DFT results

With DFT (LDA), we obtain for GaAlN2 [Pmmn, orthorhombic] (at a pressure of 8 GPa) a theoretical bandgap energy of 2.25 eV.
With DFT-r2SCAN, we obtain for MgScY [I4mm, tetragonal] a theoretical bandgap energy of 0.00 eV.